Computed values

crystal & system & method & remark & ε(0/-1) − E$_{VBM}$, Al$_{0.25}$Ga$_{0.75}$N [eV] & ε(-1/-2) − E$_{VBM}$, Al$_{0.25}$Ga$_{0.75}$N [eV] \\
\hline
a Si dangling bond (backed by three N) with P in place of the Si near the interface of Si3N4 on the polar faces of Al0.25Ga0.75N & 1.0 Å into the amorphous Si3N4 from interface 2, the N face, (000-1), of Al0.25Ga0.75N against Si3N4 & TASK & one site in one model; the same calculation in HSE06 missed its lab check & 3.45 & 3.68 \\